Computed values

With PBE0-D3(BJ), we obtain for the gas-phase reaction Ni(CO)3(thf) → Ni(CO)3 + THF (thf: tetrahydrofuran) a Ni-L bond length in the reactant (L = leaving ligand, bound through O) of 2.164 angstrom, an overall Wiberg-Mayer bond order between the leaving ligand and the rest of the complex of 0.09, a reciprocal of the compliance constant of the bond that breaks of 46 N/m, an atoms-in-molecules (AIM) charge on the leaving ligand in the reactant of 0.05 e and a vertical bond dissociation energy, electronic energy only of 61 kJ mol⁻¹.

Calculations on the gas-phase reaction ZnCl(NHiPr) → ZnHCl + HN=CMe2 with transition-state theory on r2SCAN-D4//PBE0-D3(BJ) (remark: not checked against measurements) yield a log10 of the HPL rate constant k∞ in s⁻¹ at 200 °C of -3.9, a log10 of the HPL rate constant k∞ in s⁻¹ at 300 °C of -0.9 and a log10 of the HPL rate constant k∞ in s⁻¹ at 400 °C of 1.2.

Calculations on a Ga atom (bonded to 4 O; 3.77 Å from the defect) at interstitial H (charge +1; as a hydroxyl; nearest metals Zn at 2.3 Å, Zn at 2.3 Å, In at 2.6 Å, In at 2.9 Å and In at 3.0 Å) in amorphous 3:1:2 indium-gallium-zinc oxide with HSE06 on r2SCAN geometries (remark: such values missed their lab check; a learned potential made the glass; the sign means little, as η is near 1) yield a ⁷¹Ga C_Q of 14.6 MHz.

With DFT-HSE06, we obtain for a vacancy of Zn in InGaZnO4 (P2/m) (Ga and Zn ordered in rows, charge +1, spin 1/2, about C1 symmetry) (remark: the state is in doubt) a sum of Ga atomic spin populations of 0.00 electrons, a sum of In atomic spin populations of 0.01 electrons, a sum of O atomic spin populations of 0.98 electrons and a sum of Zn atomic spin populations of 0.01 electrons.

With r2SCAN ΔSCF on r2SCAN+rVV10 geometries, we obtain for an In atom (in C2H6In; bonded to 2 C, and to 2 O of the surface) of the adsorbed product of the step O-H* + InMe3 → O-InMe2* + CH4 on hydroxylated anatase TiO2(001) surface (4.7 terminal OH/nm²) (coverage 0.78 per nm²) (remark: its lab check passed, but had no case like this; the real surface's full reconstruction is left out; its calibration, in a metal, may not carry over; the product may have lower forms) an In 3d5/2 BE (vs. E_vac of the adsorbate-free surface, one-point calibration to experiment) of 450.00 eV.

Calculations on one potassium atom on free-standing monolayer 1H-WSe2 with a vacancy of one tungsten and all its six selenium neighbours with r2SCAN+rVV10 (remark: not checked against measurements; the empty opening is metastable; leaving the opening costs more) yield a cross-layer diffusion barrier starting at the landing site of 0.86 eV.

With RPBE, we obtain for a Ga dangling bond (two Sb and one O neighbours) near the interface of Al2O3 on Ga-terminated GaSb(001) (0.2 Å into the GaSb from interface 1, the upper cation-terminated (001) face of GaSb against Al2O3, total charge 0, reaction: Ga• + H2 → Ga-H + H) (remark: one path at one site in one model; the released atom ends up bonded, not free; not checked against measurements) a ΔE‡ (forward) of 1.26 eV.

With rev-vdW-DF2, we obtain for CHOH adsorbed on the Ni (111) facet (remark: this method missed its lab check) a formation energy relative to CH4(g), H2O(g) and H2(g) of 1.41 eV.